IrO4Ta (I41md) was studied in HSE06, where its formation energy equals -1.97 eV per atom.